Calculated properties

When Br substituting for Se (site 4 of 4) in Zr3S2Se4 (P3m1) (1 in 16) is calculated with r2SCAN+D3(BJ) (remark: doubtful), the net spin moment of the cell is 0.285 μB and the largest spin moment on one atom is 0.044 μB.